Calculated properties

compacted amorphous SiO2, one triplet O2 molecule, at one cell's bottleneck, in a ring of 7 Si and 7 O atoms, centred 1.87 Å from the nearest atom of the undisturbed glass, closest contact O to O 2.36 Å, at the transition state | r²SCAN+rVV10 (remark: the glass is a bond-switching model; the search can miss sites where the gas takes an electron or reacts) | net charge of the molecule from Bader analysis: -0.06 e | molecular spin population as a fraction of that of the isolated molecule: 0.97 | bond length of the molecule: 1.223 Å | maximum atomic displacement of the glass: 0.49 Å | strain energy E_strain of the host glass: 0.94 eV